According to HSE, O10 Sn1 Ti4 (space group #136) has a calculated band-gap energy of 3.46 eV.
At the r2SCAN+rVV10 level, Hf6Cu7Zn16 (space group Fm-3m) shows a calculated band-gap energy of 0.00 eV.